(001) silicon with a Si4O5N2 overlayer, Si dangling bond (backed by three Si, a model of the Pb1 centre) near the interface, distance from interface 2 into the Si: 1.1 Å; HSE06 (remark: one site in one model; this method failed its lab check); effective correlation energy U_eff at charge state 0 1.00 eV
isolated Na⁰–W⁰ atom pair, state: lowest found, energy reference: free atoms; scalar-relativistic CCSD(T) (remark: not checked against measurements); interaction energy at a separation of 0.7 Å 367.1 eV; interaction energy at a separation of 0.8 Å 223.3 eV
non-crystalline In–Ga–Zn oxide with [In]:[Ga]:[Zn] = 3:1:1, O atom (neighbours Ga at 1.87 Å (which has 4 O), Zn at 1.99 Å (4 O), In at 2.14 Å (6 O), In at 2.54 Å (6 O)), undefected host, quenched structure no. 3, broadening width 1 eV, energies corrected to reproduce the experimental peak in ZnO; r2SCAN with a full core hole (remark: not checked against measurements; a learned potential made the glass); O K-edge absorption cross section at the 1st of 3 peaks 1.08 Mb; O K-edge absorption cross section at the 2nd of 3 peaks 0.85 Mb; maximum cross-section of the 3rd of 3 peaks in the O K-edge absorption spectrum 0.54 Mb
aqueous-phase reaction between SiF(OSiH3)3 and H3PO4 giving Si(OSiH3)3(OP(O)(OH)2) and HF, un-ionized molecules at 1 M in pure water, without explicit solvation; PBE0-D3(BJ)/SMD//B3LYP-D4 (remark: checked against only a few measurements; the continuum hydrates HF too weakly); G(products) − G(reactants) at 25 °C 37.1 kJ/mol
Zn and Ge co-doped wurtzite AlN (16.7% and 16.7% of cation sites, respectively), zero external stress, random alloy modelled by one Al32Zn8Ge8N48 SQS, no domain walls; r²SCAN (remark: not checked against measurements); piezoelectric modulus e33 1.06 C m⁻²; piezoelectric modulus e31 -0.49 C m⁻²; piezoelectric modulus e15 -0.30 C m⁻²; effective piezoelectric stress coefficient e31,f of a clamped film -0.76 C m⁻²
wurtzite GaN, Si-for-N substitution (SiN), N↑ − N↓ equivalent to 1 μB at q = +4 and 0 μB at q = +3, higher-lying local minimum at q = +4; HISS (remark: it has rearranged away from the named sites; one charge is never the lowest (negative U); the same atoms are lower as another defect; an unsure charge correction; such values missed their lab check); photon energy of vertical emission on electron capture at charge +4, if radiative 2.31 eV; optical ionization energy (vertical) for electron detrapping from charge +3 3.74 eV; vertical emission energy for radiative hole capture at charge state +3 0.32 eV; vertical photoionization energy for hole emission from charge state +4 1.75 eV
e + AlClI → Cl + AlI+ + 2e (dissociative ionization, gas phase); B2GP-PLYP-D3(BJ)//ωB97X-D3(BJ) (remark: not checked against measurements); thermochemical threshold at 0 K 11.69 eV
wurtzite AlN [P63mc], interstitial Mo, neutral, 1e20 defects/cm³; HSE06 (partly with r2SCAN force constants) + T-matrix and Boltzmann transport (remark: the same calculation in r2SCAN missed its lab check; from a small supercell, whose images affect the defect strongly); κ_lat perpendicular to c at 300 K 121 W/mK; lattice contribution to the thermal conductivity in the c direction at 300 K 123 W/mK
wurtzite-structure Al0.75Sc0.25N with 8.33% of its cation sites occupied by Lu, zero external stress, random alloy modelled by one Al32Sc12Lu4N48 SQS, no domain walls; r2SCAN+rVV10; frozen-ion piezoelectric constant e33 -0.49 C m⁻²; internal-strain contribution to the piezoelectric constant e33 2.90 C m⁻²; elastic constant C33 without internal-strain relaxation 368 GPa
alpha-quartz SiO2 [P3221], vanadium (V, which isn't a vacancy) on Si's site, charge 0, spin 1/2, about C2 symmetry, nucleus: Si with 4 O at 1.61 to 1.62 Å, 3.14 Å from the atom with the most spin, mean of 2 alike; HSE06; net unpaired spin inside the atomic Voronoi polyhedron 0.003 electrons; Ns↑ − Ns↓ in the atom's PAW sphere 0.002 electrons; p-projected spin magnetization within the atom's PAW sphere 0.002 electrons
orthorhombic Pca2_1 Hf0.5Zr0.5O2 with La and Al on 3.12% and 3.12% of the cation sites and compensating V_O on 1.56% of the O sites, fully relaxed Hf15Zr15LaAlO63 supercell, one special quasi-random structure; GGA-PBEsol (remark: not checked against measurements); arithmetic mean of the Voigt and Reuss bulk moduli 191 GPa; modulus of rigidity (Hill average) 100 GPa
non-crystalline In–Ga–Zn oxide with [In]:[Ga]:[Zn] = 2:1:1, O atom (neighbours Zn at 1.94 Å (which has 4 O), In at 2.07 Å (5 O), In at 2.19 Å (6 O), Ga at 2.32 Å (5 O)), undefected host, quenched structure no. 1, broadening width 1 eV, energies corrected to reproduce the experimental peak in ZnO; r2SCAN with half a core hole (remark: not checked against measurements; a learned potential made the glass); O K-edge absorption cross section at the 1st of 3 peaks 0.97 Mb; O K-edge absorption cross section at the 2nd of 3 peaks 0.88 Mb; maximum cross-section of the 3rd of 3 peaks in the O K-edge absorption spectrum 0.85 Mb